Calculated properties

Calculations on the aqueous cleavage of the Si-N bond of SiCl(OH)2-NHSiH3 (a cluster model of nitride with leftover Cl) by H2F3⁻ (3 further explicit waters, etchant at 1 mol/L, associative path) with ωB97M-V/C-PCM//B3LYP-D4 (remark: this method missed its lab check; the change with temperature is unreliable; ωB97M-V's Si-N barriers are far below those from measured etch rates) yield a log10 of the Eyring rate per bond in s⁻¹ (80 °C, 1 mol/L of etchant) of 5.5.
With LC-ωPBE-D3(BJ)/SMD//B3LYP-D4, we obtain for the aqueous oxidation of the Si-Si bond of SiF3-SiH2CH3 (a cluster model of carbon-doped silicon) by H2O2 (3 further explicit waters, etchant at 1 mol/L, multistep oxidation) (remark: this method missed its lab check; the change with temperature is unreliable) a log10 of the Eyring rate per bond in s⁻¹ (80 °C, 1 mol/L of etchant) of -1.7.
With PBE0-D3(BJ)/SMD//B3LYP-D4, we obtain for the oxidative attack of H2SO5 on the Ge–Si bond of the Ge(SiH3)2(OH)–SiH3 cluster model of SiGe in water (concerted oxidation pathway, 3 extra explicit waters, 1 mol L⁻¹ pre-associated etchant) (remark: this method missed its lab check; the change with temperature is unreliable; ωB97M-V's barriers for Ge and SiGe are far above those from measured etch rates) a log10 of the Eyring rate per bond in s⁻¹ (80 °C, 1 mol/L of preassociated etchant) of 1.3 and a log10 of the Eyring rate per bond in s⁻¹ (130 °C, 1 mol/L of preassociated etchant) of 1.5.
Calculations on the aqueous cleavage of the Si-H bond of Si-H on the dimer of a nine-atom cage cut from Si(100) and capped with H (a cluster model of silicon) by HF with H3O⁺ (1 M pre-complexed etchant, +3 explicit H2O, direct reaction, no adduct formed) with LC-ωPBE-D3(BJ)/SMD//B3LYP-D4 (remark: this method missed its lab check; the change with temperature is unreliable) yield a log10 of the Eyring rate per bond in s⁻¹ (80 °C, 1 mol/L of preassociated etchant) of -10.1.
With PBE0-D3(BJ)/SMD//B3LYP-D4, we obtain for the aqueous cleavage of the Si-O bond of Si(CH3)2-O in the ring Si(CH3)2O(SiH2O) (a cluster model of a low-k organosilicate) by F⁻ (microsolvated by 3 extra waters, 1 mol/L etchant, associative route) (remark: this method missed its lab check; the change with temperature is unreliable) a log10 of the Eyring rate per bond in s⁻¹ (80 °C, 1 mol/L of etchant) of 5.4.
With r²SCAN-D4/SMD//B3LYP-D4, we obtain for the aqueous oxidation of the Si-Ge bond of SiH3-GeH3 (a cluster model of SiGe) by peracetic acid with HF (3 further explicit waters, etchant at 1 mol/L, its parts already together, one-step oxidation) (remark: this method missed its lab check; the change with temperature is unreliable; ωB97M-V's barriers for Ge and SiGe are far above those from measured etch rates) a log10 of the Eyring rate per bond in s⁻¹ (80 °C, 1 mol/L of preassociated etchant) of 0.1.
Calculations on the wet-etch step in which aqueous HF2⁻ breaks the Si-N bond of the SiCN cluster model SiF3-N(CH3)2 (microsolvated by 3 extra waters, 1 mol/L etchant, associative route) with r²SCAN-D4/SMD//B3LYP-D4 (remark: this method missed its lab check; the change with temperature is unreliable; ωB97M-V's Si-N barriers are far below those from measured etch rates) yield a log10 of the Eyring rate per bond in s⁻¹ (80 °C, 1 mol/L of etchant) of 4.7.
Calculations on HF2⁻-induced Si–Si cleavage of SiF3-SiH2OH in water (cluster model for Si) (microsolvated by 3 extra waters, 1 mol/L etchant, associative route) with DLPNO-CCSD(T)/CBS//B3LYP-D4 plus ωB97M-V/SMD solvation (remark: this method missed its lab check; the change with temperature is unreliable) yield a log10 of the Eyring rate per bond in s⁻¹ (80 °C, 1 mol/L of etchant) of 4.6.
With PBE0-D3(BJ)/SMD//B3LYP-D4, we obtain for the aqueous cleavage of the Si-Si bond of SiH(SiH3)F-SiH3 (a cluster model of silicon) by OH⁻ with N(CH3)4⁺ (3 further explicit waters, etchant at 1 mol/L, its parts already together, associative path) (remark: this method missed its lab check; the change with temperature is unreliable) a log10 of the Eyring rate per bond in s⁻¹ (80 °C, 1 mol/L of preassociated etchant) of 7.0.
Calculations on Si–N bond rupture upon H3PO4 attack on the silicon nitride model compound SiF3-NHSiH3 in aqueous media (1 explicit waters beyond the reactants, c(etchant) = 1 mol/L, associative) with PBE0-D3(BJ)/SMD//B3LYP-D4 (remark: this method missed its lab check; the change with temperature is unreliable; ωB97M-V's Si-N barriers are far below those from measured etch rates) yield a log10 of the Eyring rate per bond in s⁻¹ (80 °C, 1 mol/L of etchant) of 5.8 and a log10 of the Eyring rate per bond in s⁻¹ (160 °C, 1 mol/L of etchant) of 6.3.
Calculations on Si–O bond cleavage in SiF3-OAl(OH)2(H2O) (aluminum silicate cluster model) by HF2⁻ in aqueous solution (microsolvated by 3 extra waters, 1 mol/L etchant, associative route) with PBE0-D3(BJ)/SMD//B3LYP-D4 (remark: this method missed its lab check; the change with temperature is unreliable; another path, with a much lower barrier, may be taken instead; the metal has fewer neighbors than in many solids, so may react far more easily than its film; the metal may hold too few waters; forms with a further bridge, which can be much lower, were left out) yield a log10 of the Eyring rate per bond in s⁻¹ (80 °C, 1 mol/L of etchant) of 7.2.
Calculations on the wet-etch step in which H2O2 cleaves the Ga-N bond of Ga(OH)2(H2O)-NHGa(OH)2(H2O), a cluster representing GaN, in water without breaking its own O-O bond (explicit solvation by 3 further H2O, 1 mol dm⁻³ etchant, mechanism in which the metal first coordinates the new ligand) with ωB97M-V/C-PCM//B3LYP-D4 (remark: this method missed its lab check; the change with temperature is unreliable; the metal has fewer neighbors than in many solids, so may react far more easily than its film; the metal may hold too few waters; ωB97M-V's barriers on metals are below measured ones; forms with a further bridge, which can be much lower, were left out) yield a log10 of the Eyring rate per bond in s⁻¹ (80 °C, 1 mol/L of etchant) of 1.6.
With r²SCAN-D4/SMD//B3LYP-D4, we obtain for H3O⁺-assisted cleavage of the Sn–O bond by HF in water for the Sn(OH)F2-OSn(OH)3 cluster model of SnO2 (3 more waters included explicitly, 1 mol dm⁻³ etchant with its components already associated, metal first takes up the new ligand) (remark: this method missed its lab check; the change with temperature is unreliable; the metal has fewer neighbors than in many solids, so may react far more easily than its film; the metal may hold too few waters; ωB97M-V's barriers on metals are below measured ones; forms with a further bridge, which can be much lower, were left out) a log10 of the Eyring rate per bond in s⁻¹ (80 °C, 1 mol/L of preassociated etchant) of 2.6.
Calculations on the Hf(OH)3-NH2 + H2O reaction (aq, Hf–N cleavage, cluster model of oxidized Hf nitride surface) (hydrolytic cleavage in neat water with 3 additional explicit waters) with LC-ωPBE-D3(BJ)/SMD//B3LYP-D4 (remark: this method missed its lab check; the change with temperature is unreliable; the metal has fewer neighbors than in many solids, so may react far more easily than its film; the metal may hold too few waters; ωB97M-V's barriers on metals are below measured ones) yield a log10 of the Eyring rate per bond in s⁻¹ (80 °C, in pure water) of 4.9 and a log10 of the Eyring rate per bond in s⁻¹ (160 °C, in pure water) of 6.4.
With PBE0-D3(BJ)/SMD//B3LYP-D4, we obtain for the cleavage of the Ge–H bond in the Ge(GeH3)(SiH3)2–H cluster model of SiGe by OH⁻ in aqueous solution (with 3 extra water molecules treated explicitly, 1 mol L⁻¹ etchant, direct pathway involving no adduct) (remark: this method missed its lab check; the change with temperature is unreliable; ωB97M-V's barriers for Ge and SiGe are far above those from measured etch rates) a log10 of the Eyring rate per bond in s⁻¹ (80 °C, 1 mol/L of etchant) of -7.6.
Calculations on the aqueous cleavage of the Si-C bond of SiH-CH2 at a corner of the cage Si4(CH2)6, whose other corners bear H (a cluster model of SiC) by HF (with 3 extra water molecules treated explicitly, 1 mol L⁻¹ etchant, direct pathway involving no adduct) with r²SCAN-D4/SMD//B3LYP-D4 (remark: this method missed its lab check; the change with temperature is unreliable) yield a log10 of the Eyring rate per bond in s⁻¹ (80 °C, 1 mol/L of etchant) of -15.5.
Calculations on HF2⁻-induced Si–Si cleavage of Si(OH)3-Si(SiH3)3 in water (cluster model for Si) (microsolvated by 3 extra waters, 1 mol/L etchant, associative route) with ωB97M-V/C-PCM//B3LYP-D4 (remark: this method missed its lab check; the change with temperature is unreliable) yield a log10 of the Eyring rate per bond in s⁻¹ (80 °C, 1 mol/L of etchant) of 4.0.
Calculations on the aqueous cleavage of the Ge-Si bond of Ge(SiH3)2(OH)-SiH3 (a cluster model of SiGe) by water (helped by H3PO4) (3 further explicit waters, etchant at 1 mol/L, direct path with no adduct) with ωB97M-V/C-PCM//B3LYP-D4 (remark: this method missed its lab check; the change with temperature is unreliable; ωB97M-V's barriers for Ge and SiGe are far above those from measured etch rates) yield a log10 of the Eyring rate per bond in s⁻¹ (80 °C, 1 mol/L of etchant) of -15.6 and a log10 of the Eyring rate per bond in s⁻¹ (160 °C, 1 mol/L of etchant) of -12.2.
With LC-ωPBE-D3(BJ)/SMD//B3LYP-D4, we obtain for the aqueous-phase reaction of Si(OH)3-OH with water that breaks the Si–O bond (neat H₂O, associative path, 2 added explicit H₂O) (remark: this method missed its lab check; the change with temperature is unreliable) a log10 of the Eyring rate per bond in s⁻¹ (80 °C, in pure water) of -3.0 and a log10 of the Eyring rate per bond in s⁻¹ (160 °C, in pure water) of -1.9.
With PBE0-D3(BJ)/SMD//B3LYP-D4, we obtain for the aqueous cleavage of the Ge-Si bond of Ge(SiH3)2(OH)-SiH3 (a cluster model of SiGe) by HF2⁻ with NH4⁺ (3 further explicit waters, etchant at 1 mol/L, its parts already together, direct path with no adduct) (remark: this method missed its lab check; the change with temperature is unreliable; ωB97M-V's barriers for Ge and SiGe are far above those from measured etch rates) a log10 of the Eyring rate per bond in s⁻¹ (80 °C, 1 mol/L of preassociated etchant) of -11.4.
With r²SCAN-D4/SMD//B3LYP-D4, we obtain for hydrolytic cleavage of the Si-O linkage of Si(CF3)(OH)2-OSiH3 by water, assisted by H3PO4(aq) (cluster model, low-k film or silane monolayer) (microsolvated by 3 extra waters, 1 mol/L etchant, associative route) (remark: this method missed its lab check; the change with temperature is unreliable) a log10 of the Eyring rate per bond in s⁻¹ (80 °C, 1 mol/L of etchant) of 4.5 and a log10 of the Eyring rate per bond in s⁻¹ (160 °C, 1 mol/L of etchant) of 3.9.
With ωB97M-V/C-PCM//B3LYP-D4, we obtain for the SiH-Si bond at a vertex of a ten-atom silicon cage with H caps, as on Si(111), under oxidation by ClO⁻ in water (with 3 extra water molecules treated explicitly, 1 mol L⁻¹ etchant, oxidation via a multistep mechanism) (remark: this method missed its lab check; the change with temperature is unreliable; only the oxidant's O transfer was searched, and its Cl transfer may be much faster) a log10 of the Eyring rate per bond in s⁻¹ (80 °C, 1 mol/L of etchant) of 2.7.
Calculations on H3O⁺-assisted Si–O bond scission by HF in the gallium silicate cluster Si(OH)3-OGa(OH)2(H2O) in water (extra explicit H2O: 3, etchant: 1 mol/L, preassociated, mechanism: associative) with LC-ωPBE-D3(BJ)/SMD//B3LYP-D4 (remark: this method missed its lab check; the metal has fewer neighbors than in many solids, so may react far more easily than its film; the metal may hold too few waters; forms with a further bridge, which can be much lower, were left out) yield a log10 of the Eyring rate per bond in s⁻¹ (25 °C, 1 mol/L of preassociated etchant) of 3.7.
Calculations on the Si-O bond-breaking step in the wet etch of Si(OSiH3)(CH3)2-OSiH3 (cluster model of an organosilicate low-k dielectric) by aqueous HF2⁻ with NH4⁺ (extra explicit H2O: 3, etchant: 1 mol/L, preassociated, mechanism: associative) with LC-ωPBE-D3(BJ)/SMD//B3LYP-D4 (remark: this method missed its lab check; the change with temperature is unreliable) yield a log10 of the Eyring rate per bond in s⁻¹ (80 °C, 1 mol/L of preassociated etchant) of -1.0.